First-principles data

[EAM (force field)] 4H-silver(0001), t_film = 16.9 Å: surface energy = 0.62 J/m2; vs measured: Ag (Fm-3m): mean surface energy = 1.14 J/m² (crystal-vapour)
[PBE+D3] NaCl-type barium telluride(110), t_film = 12.5 Å: surface energy = 0.67 J/m2
[DFT (PBE)] Nb1 O4 Ti1(010) (Pnc2, orthorhombic), t_film = 7.0 Å (remark: doubtful: it includes the strain energy of another functional's geometry): surface energy = 1.21 J/m2
[DFT (PBEsol)] Ge2 Ta1 Ti1(010) (Amm2, orthorhombic), t_film = 6.0 Å: surface energy = 1.84 J/m2
[PET-MAD-S 1.6 (machine-learned potential)] Nb1 W1(100) (Cmmm, orthorhombic), t_film = 8.0 Å: surface energy = 3.31 J/m2
[DFT (r2SCAN)] anti-NiAs-type niobium nitride(11-20), t_film = 6.0 Å: surface energy = 2.80 J/m2
[DFT (r2SCAN)] LiSbTe2 (P-3m1), (10-10) surface, 7.4 Å film (remark: doubtful: it includes the strain energy of another functional's geometry): surface energy = 0.22 J/m2
[DFT (LDA)] AgInS2 (Pna21), (110) surface, 10.6 Å film (remark: doubtful: it includes the strain energy of another functional's geometry): surface energy = 0.60 J/m2
[DFT (PBEsol)] CsCl-type YCu(110), t_film = 12.1 Å: surface energy = 1.21 J/m2
[LAK] silver selenide(100) (Cmcm, orthorhombic), t_film = 9.0 Å (remark: doubtful: it includes the strain energy of another functional's geometry): surface energy = 0.31 J/m2
[PET-OMAD-S (machine-learned potential)] wurtzite zinc sulfide(10-10), t_film = 13.1 Å: surface energy = 0.46 J/m2
[DFT (PBE)] niobium tetratelluride(110) (P4/mcc, tetragonal), t_film = 9.2 Å (remark: doubtful: it includes the strain energy of another functional's geometry): surface energy = 0.19 J/m2
[SevenNet-0 (machine-learned potential)] Ca2PbO4 (Pbam), (010) surface, 14.6 Å film: surface energy = 0.97 J/m2
[DFT (PBEsol)] As1 In2 Sb1(11-20) (P3m1, trigonal), t_film = 6.7 Å: surface energy = 0.43 J/m2
[PET-OMAD-S (machine-learned potential)] reidite (ZrSiO4) (I41/a), (001) surface, 7.8 Å film: surface energy = 1.05 J/m2
[DFT (PBEsol)] Co2 Ni1 Si6(100) (Immm, orthorhombic), t_film = 5.7 Å: surface energy = 1.90 J/m2